Calculated properties

Rb2CdCl2Br2 (space group I4/mmm) was studied in PET-OMAD-S (machine-learned potential), where its lowest optical phonon at the zone centre (negative if imaginary) equals 40.57 cm⁻¹.
Nb substituting for Ta in TaMoAs4 (space group Cm) (1 in 6) was studied in PET-OMat-S (machine-learned potential), where its substitution energy equals -0.24 eV.